Computed values

crystal	symmetry	system	functional	remark	result
Si3N4(0001) (β phase, NH2: 6.0 nm⁻², NH: 6.0 nm⁻²)	-	Cl atom (bonded to Si; one of 2 alike) of intact adsorbed SiCl4, coverage 0.67 per nm²	r2SCAN on r2SCAN+rVV10 geometries	-	Bader charge on Cl in the ground state -0.74 e; Bader atomic charge q(Cl) in the core-hole final state, hole charge counted 0.02 e; adsorbate Bader electron gain in the core-hole state (overstates charge transfer) 0.12; range of initial-state Cl 2p3/2 core-level shifts among like atoms (max − min) 0.06 eV
Ge(100)-(2×1) slab with one OH at the same end of every dimer in a row and one H at the opposite end	-	Cl atom (in ClMoO2; bonded to Mo) of the adsorbed product of the step O-H* + MoO2Cl2 → O-MoO2Cl* + HCl, coverage 0.78 per nm²	r2SCAN on r2SCAN+rVV10 geometries	the product may have lower forms	Bader charge on Cl in the ground state -0.54 e
palladium (Pd)	Fm-3m	Cl(i), most stable site, Cl next to 6 Pd	r2SCAN	run without spin, though r2SCAN would give the crystal moments	partial charge on chlorine from Bader analysis -0.27 e; chlorine atomic volume V from Bader partitioning 11.4 Å³
Ir(111) surface with a 1/4 ML (2×2) oxygen overlayer in fcc hollow sites	-	Cl atom (bonded to Ir of the surface) of reacted HCl (split into Cl (on Ir) and H (on Ir)), coverage 0.98 per nm²	r2SCAN on r2SCAN+rVV10 geometries	other products may be lower	Bader charge on Cl in the ground state -0.37 e; Bader atomic charge q(Cl) in the core-hole final state, hole charge counted 0.07 e; adsorbate Bader electron gain in the core-hole state (overstates charge transfer) 0.56
a-Al2O3 with OH coverage of 7.2 nm⁻²	-	Cl atom (bonded to Hf; accepting 3 H bonds from O) of intact adsorbed HfCp2Cl2, coverage 0.90 per nm²	r2SCAN on r2SCAN+rVV10 geometries	one small patch, and a learned potential made the glass; the surface is metastable, as it has a lower form	Bader charge on Cl in the ground state -0.71 e; Bader atomic charge q(Cl) in the core-hole final state, hole charge counted -0.01 e; adsorbate Bader electron gain in the core-hole state (overstates charge transfer) 0.12
bare NiSi(010), in the setting Pnma, whose b is the shortest axis	-	Cl atom (in Cl4Si2; bonded to Si, and to Si of the surface) of reacted Si2Cl6 (split into Cl4Si2 (on Ni and Si) and 2 × Cl (on Si)), coverage 0.89 per nm²	r2SCAN on r2SCAN+rVV10 geometries	the thin slab distorts; the surface is metastable, as it has a lower form; other products may be lower	Bader charge on Cl in the ground state -0.74 e; Bader atomic charge q(Cl) in the core-hole final state, hole charge counted -0.12 e; adsorbate Bader electron gain in the core-hole state (overstates charge transfer) 0.67
NiAl(110) (clean surface)	-	Cl atom (in Cl2Ga; bonded to Ga) of reacted GaCl3 (split into Cl2Ga (on Al and Ni) and Cl (on Al and Ni)), coverage 1.08 per nm²	r2SCAN on r2SCAN+rVV10 geometries	other products may be lower	Bader charge on Cl in the ground state -0.56 e; Bader atomic charge q(Cl) in the core-hole final state, hole charge counted 0.05 e; adsorbate Bader electron gain in the core-hole state (overstates charge transfer) 0.70
clean Rh(111)	-	Cl atom (bonded to 3 Rh of the surface) of the adsorbed product of the step HfCl4 → HfCl3* + Cl*, coverage 1.01 per nm²	r2SCAN on r2SCAN+rVV10 geometries	the product may have lower forms	Bader charge on Cl in the ground state -0.39 e; Bader atomic charge q(Cl) in the core-hole final state, hole charge counted 0.00 e; adsorbate Bader electron gain in the core-hole state (overstates charge transfer) 0.66
zinc selenide (ZnSe)	F-43m	Cl replacing Se at the coherent twin interface with (111) twin plane, a rotation twin, charge +1	r2SCAN	-	net atomic charge of Cl from Bader analysis, site nearest the fault plane -0.68 e; d_NN(Cl), site closest to fault plane 2.628 Å; Q_Bader(Cl), far from the fault -0.68 e; shortest bond length of Cl in the bulk-like region away from the fault 2.629 Å
F-covered Si(100)-p(2×1) with all dimers doubly occupied (one F per dimer Si)	-	Cl atom (bonded to Si of the surface) of reacted AlCl3 (split into AlCl2F (with F from the slab, on F) and Cl (on Si)), coverage 0.85 per nm²	r2SCAN on r2SCAN+rVV10 geometries	other products may be lower	Bader charge on Cl in the ground state -0.74 e; Bader atomic charge q(Cl) in the core-hole final state, hole charge counted -0.03 e; adsorbate Bader electron gain in the core-hole state (overstates charge transfer) 0.26
bare Ru(0001)	-	Cl atom (in Cl3Ti; bonded to Ti, and to Ru of the surface; one of 2 alike) of the adsorbed product of the step TiCl4 → TiCl3* + Cl*, coverage 0.99 per nm²	r2SCAN on r2SCAN+rVV10 geometries	the product may have lower forms	Bader charge on Cl in the ground state -0.61 e; Bader atomic charge q(Cl) in the core-hole final state, hole charge counted -0.04 e; adsorbate Bader electron gain in the core-hole state (overstates charge transfer) 0.62; range of initial-state Cl 2p3/2 core-level shifts among like atoms (max − min) 0.07 eV
amorphous InGaZnO4 with 6.9 OH per nm²	-	Cl atom (bonded to In of the surface; accepting an H bond from O) of reacted HCl (split into Cl (on In) and H (on O)), coverage 0.86 per nm²	r2SCAN on r2SCAN+rVV10 geometries	one small patch, and a learned potential made the glass; the surface is metastable, as it has a lower form; other products may be lower	Bader charge on Cl in the ground state -0.67 e; Bader atomic charge q(Cl) in the core-hole final state, hole charge counted 0.07 e; adsorbate Bader electron gain in the core-hole state (overstates charge transfer) 0.26
orthorhombic Hf0.5Zr0.5O2 between W(001) electrodes with 6.0 more O per nm²	-	added Cl atom (bonded to 2 W at 2.44 to 2.50 Å and 1 Zr at 2.49 Å; 1.5 Å into the orthorhombic Hf0.5Zr0.5O2 from the electrode's outer plane that the polarization points towards) at Cl on O's site (1.5 Å into the orthorhombic Hf0.5Zr0.5O2 from the electrode's outer plane that the polarization points towards) in a stack	r2SCAN	one small model of the interface; the stack has a lower, rebuilt form; includes a wider rearrangement of the stack	Bader charge on Cl in the ground state -0.72 e; number of screening electrons drawn onto the core-hole atom in states within roughly 1 eV of the Fermi energy 0.00
hydroxylated (0001) surface of wurtzite ZnO with 5.6 bridging OH groups per nm²	-	Cl atom (in ClH2Si; bonded to Si) of the adsorbed product of the step O-H* + SiH2Cl2 → O-SiH2Cl* + HCl, coverage 0.92 per nm²	r2SCAN on r2SCAN+rVV10 geometries	the slab has an unscreened polarization field; the product may have lower forms	Bader charge on Cl in the ground state -0.79 e; Bader atomic charge q(Cl) in the core-hole final state, hole charge counted -0.02 e; adsorbate Bader electron gain in the core-hole state (overstates charge transfer) 0.16
a-HfO2 with OH coverage of 6.7 nm⁻²	-	Cl atom (no bond to the surface; accepting 4 H bonds from O) of reacted Si2Cl6 (split into Cl5Si2 (on O) and Cl (with no bond to the surface)), coverage 0.84 per nm²	r2SCAN on r2SCAN+rVV10 geometries	one small patch, and a learned potential made the glass; other products may be lower	Bader charge on Cl in the ground state -0.76 e; Bader atomic charge q(Cl) in the core-hole final state, hole charge counted 0.03 e; adsorbate Bader electron gain in the core-hole state (overstates charge transfer) 0.18
a-SiO2 with OH coverage of 4.1 nm⁻²	-	Cl atom (in AlCl2; bonded to Al; accepting 2 H bonds from O) of the adsorbed product of the step O-H* + AlCl3 → O-AlCl2* + HCl, coverage 0.69 per nm²	r2SCAN on r2SCAN+rVV10 geometries	one small patch, and a learned potential made the glass; the surface is metastable, as it has a lower form; the product may have lower forms	Bader charge on Cl in the ground state -0.79 e; Bader atomic charge q(Cl) in the core-hole final state, hole charge counted 0.03 e; adsorbate Bader electron gain in the core-hole state (overstates charge transfer) 0.12
copper dialuminide (CuAl2)	I4/mcm	migration of the chlorine interstitial, at the highest saddle for diffusion in three dimensions, Cl next to 2 Al and 2 Cu, host Al displaced off the lattice sites	r2SCAN	-	partial charge on chlorine from Bader analysis -1.10 e; chlorine atomic volume V from Bader partitioning 17.8 Å³
bare Mo(110)	-	Cl atom (bonded to 3 Mo of the surface; one of 4 alike) of reacted Si2Cl6 (split into 2 × ClSi (on Mo) and 4 × Cl (on Mo)), coverage 0.89 per nm²	r2SCAN on r2SCAN+rVV10 geometries	other products may be lower	Bader charge on Cl in the ground state -0.62 e; Bader atomic charge q(Cl) in the core-hole final state, hole charge counted -0.10 e; adsorbate Bader electron gain in the core-hole state (overstates charge transfer) 0.63; range of initial-state Cl 2p3/2 core-level shifts among like atoms (max − min) 0.35 eV
clean Al(111)	-	Cl atom (bonded to Al of the surface) of the adsorbed product of the step MoO2Cl2 → MoO2Cl* + Cl*, coverage 0.91 per nm²	r2SCAN on r2SCAN+rVV10 geometries	not fully relaxed in its magnetic state; the product may have lower forms	Bader charge on Cl in the ground state -0.81 e; Bader atomic charge q(Cl) in the core-hole final state, hole charge counted -0.10 e; adsorbate Bader electron gain in the core-hole state (overstates charge transfer) 0.49
platinum dialuminide (PtAl2)	Fm-3m	migration of the chlorine interstitial, at the highest saddle for diffusion in three dimensions, Cl next to 2 Al and 2 Pt, host Al displaced off the lattice sites	r2SCAN	-	partial charge on chlorine from Bader analysis -0.86 e; chlorine atomic volume V from Bader partitioning 19.0 Å³
clean Cu(111)	-	Cl atom (bonded to Mo, and to Cu of the surface; one of 2 alike) of intact adsorbed MoCl5, coverage 1.14 per nm²	r2SCAN on r2SCAN+rVV10 geometries	may include a change of magnetic state	Bader atomic charge q(Cl) in the core-hole final state, hole charge counted -0.01 e; adsorbate Bader electron gain in the core-hole state (overstates charge transfer) 0.60
bare RuAl(110)	-	Cl atom (bonded to Ta) of intact adsorbed TaCl5, coverage 1.00 per nm²	r2SCAN on r2SCAN+rVV10 geometries	at best metastable, as a reacted form is lower; a charge-transfer final state, so the main line may lie higher	Bader atomic charge q(Cl) in the core-hole final state, hole charge counted 0.03 e; adsorbate Bader electron gain in the core-hole state (overstates charge transfer) 0.95
IrAl	Pm-3m	Cl migration by the interstitial mechanism, at the highest saddle for diffusion in three dimensions, Cl next to 4 Al and 2 Ir	r2SCAN	the real crystal is probably full of vacancies, unlike this ideal one	partial charge on chlorine from Bader analysis -1.05 e; chlorine atomic volume V from Bader partitioning 14.0 Å³
clean Co(0001)	-	Cl atom (in Cl2Si; bonded to Si, and to Co of the surface) of reacted Si2Cl6 (split into Cl3Si2 (on Co) and 3 × Cl (on Co)), coverage 1.19 per nm²	r2SCAN on r2SCAN+rVV10 geometries	other products may be lower	Bader charge on Cl in the ground state -0.71 e; Bader atomic charge q(Cl) in the core-hole final state, hole charge counted -0.08 e; adsorbate Bader electron gain in the core-hole state (overstates charge transfer) 0.78
scandium trialuminide (Al3Sc)	Pm-3m	V_Al–Cl complex, Cl next to 8 Al and 4 Sc	r2SCAN	-	partial charge on chlorine from Bader analysis -1.01 e; chlorine atomic volume V from Bader partitioning 21.0 Å³
(10-10) surface of GaN with one NH2 group bound to each outermost gallium atom and one hydrogen atom to each outermost nitrogen atom	-	Cl atom (in Cl3Hf; bonded to Hf; accepting an H bond from N; one of 3 alike) of the adsorbed product of the step N-H* + HfCl4 → N-HfCl3* + HCl, coverage 1.01 per nm²	r2SCAN on r2SCAN+rVV10 geometries	the product may have lower forms	Bader charge on Cl in the ground state -0.70 e; Bader atomic charge q(Cl) in the core-hole final state, hole charge counted 0.03 e; adsorbate Bader electron gain in the core-hole state (overstates charge transfer) 0.18; range of initial-state Cl 2p3/2 core-level shifts among like atoms (max − min) 0.21 eV
clean C54-TiSi2(001)	-	Cl atom (bonded to Ti of the surface) of reacted TaCl5 (split into Cl4Ta (on Si and Ti) and Cl (on Ti)), coverage 0.64 per nm²	r2SCAN on r2SCAN+rVV10 geometries	the thin slab distorts; the surface is metastable, as it has a lower form; other products may be lower	Bader charge on Cl in the ground state -0.63 e; Bader atomic charge q(Cl) in the core-hole final state, hole charge counted -0.01 e; adsorbate Bader electron gain in the core-hole state (overstates charge transfer) 0.45
clean W(110)	-	Cl atom (bonded to 3 W of the surface) of the adsorbed product of the step MoOCl4 → MoOCl3* + Cl*, coverage 0.88 per nm²	r2SCAN on r2SCAN+rVV10 geometries	not fully relaxed in its magnetic state; the product may have lower forms	Bader charge on Cl in the ground state -0.63 e; Bader atomic charge q(Cl) in the core-hole final state, hole charge counted -0.12 e; adsorbate Bader electron gain in the core-hole state (overstates charge transfer) 0.52
4H-SiC	P63mc	Cl on C's site next to interstitial F, 4H polytype, charge 0, on the C site with 4 Si at 1.88 to 1.90 Å, atom: Cl with 3 Si at 2.06 to 2.47 Å and 1 F at 2.19 Å, part of the defect	r2SCAN	-	ground-state Bader charge of Cl -0.87 e
bixbyite (Ia-3) Y2O3 with a hydroxylated (111) face carrying bridging OH at an areal density of 3.1 nm⁻²	-	Cl atom (in ClMoO2; bonded to Mo) of the adsorbed product of the step O-H* + MoO2Cl2 → O-MoO2Cl* + HCl, coverage 0.52 per nm²	r2SCAN on r2SCAN+rVV10 geometries	the product may have lower forms	Bader charge on Cl in the ground state -0.52 e
one chlorine atom introduced into the amorphous MoN structure	-	in one cell, at the most stable site, with nearby atoms Mo 2.38, Mo 2.41, Mo 2.49, N 2.61, N 2.71 Å away	r2SCAN	a most stable site has a host atom moved to another place, and a lower one may have been missed; a learned potential made the glass	Cl net atomic charge (Bader partitioning) -0.61 e; approximate partial atomic volume of chlorine 9.9 Å³; largest displacement magnitude among host atoms (on N) 2.88 Å
gaseous dichloro(methyl)aluminium (AlMeCl2)	-	Cl atom (bonded to Al; one of 2 alike), isolated molecule	r2SCAN on r2SCAN+rVV10 geometries	-	Bader charge on Cl in the ground state -0.81 e; Bader atomic charge q(Cl) in the core-hole final state, hole charge counted 0.04 e